Calculated properties

According to DFT (r2SCAN), ScAl6N7 (space group P63) has a ΔH_f of -1.6 eV/atom.

At the r²SCAN+rVV10 level, Ge2SiSe3 (space group P21/m) shows a ΔH_f of -0.2 eV/atom.